HSE06 hybrid DFT gives an N dangling bond (backed by two Si) with O in place of the N near the interface of SiO2 on Si3N4 (0.4 Å into the amorphous Si3N4 from interface 1) (remark: one site in one model; shallow levels aren't counted) an equilibrium charge state over the entire bandgap of amorphous Si3N4 of 0.00 e.